Simulation summary

At the GGA-PBEsol level, Al2RuW (I4/mmm, No. 139) (on the lattice of WRuNi2) shows a ρ_0λ within the basal plane of 6.021 10⁻¹⁶ Ω m² and a ρλ along the c-axis of 6.815 10⁻¹⁶ Ω m².

According to HSE06, InMgF6 (Fm-3m, No. 225) has a calculated VBM–CBM gap of 0.0 eV.